{"formula": "AuAsTe", "sg": "#62", "case": "neutral tellurium-site vacancy, cell size N_atoms = 24", "xc": "hybrid DFT (HSE06)", "near-Fermi-level density of states (DOS, window half-width ≈ 0.4 eV) [states/eV per atom]": 0.266}
{"formula": "In4Al2P5As", "sg": "#25", "case": "titanium replacing aluminum (site 1 of 2), 1 out of 4", "xc": "DFT-PBEsol", "remark": "doubtful", "computed largest E_g near the Fermi energy [eV]": 0.301}
{"formula": "Mg5Pd4Sn", "sg": "P4/mmm", "case": "(110) surface, 8.8 Å film", "xc": "r²SCAN+D3(BJ)-ATM", "vacuum work function [eV]": 4.01}
{"formula": "(100)-oriented MnFeGe surface", "sg": "#62", "case": "film thickness 12.8 Å", "xc": "PET-OMat-S (machine-learned potential)", "surface energy σ [J/m2]": 1.92}
{"formula": "In5Ga3Te4Se4", "sg": "#8", "xc": "HSE06+D3(BJ)", "computed lowest direct bandgap [eV]": 0.915, "reciprocal of the direction-averaged inverse hole effective mass [m_e]": 0.341}
{"formula": "Ga7AlSe6S2", "sg": "P3m1", "case": "Bi substituting for S (next to 3 Ga), 1 in 6", "xc": "PBEsol+D3", "computed largest E_g near the Fermi energy [eV]": 0.600, "computed gap between the highest occupied and lowest unoccupied levels [eV]": 0.000}
{"formula": "Ba2IrO4", "sg": "#139", "xc": "vdW-DF2", "near-Fermi-level density of states (DOS, window half-width ≈ 0.4 eV) [states/eV per atom]": 0.482}
{"formula": "(010)-oriented Y3Co2Sn3 surface", "sg": "#12", "case": "film thickness 4.3 Å", "xc": "DFT-PBEsol", "computed energy band gap [eV]": 0.00}
{"formula": "ScTlTe2", "sg": "R-3m", "case": "Br substituting for Te, 1 in 14", "xc": "BEEF-vdW", "remark": "doubtful: it includes the strain energy of another functional's geometry", "energy of substitution [eV]": -0.28}
{"formula": "HfSnS2", "sg": "R-3m", "case": "(10-10) surface, 10.0 Å film", "xc": "DFT-PBEsol", "vacuum work function [eV]": 4.43}
{"formula": "As2OS2", "sg": "P1", "xc": "HSE06+D3", "conduction-band effective mass [m_e]": 0.40}
{"formula": "(100)-oriented MgNi2P2 surface", "sg": "#139", "case": "film thickness 5.7 Å", "xc": "DFT (LDA)", "near-Fermi-level density of states (DOS, window half-width ≈ 0.2 eV) [states/eV per atom]": 0.461}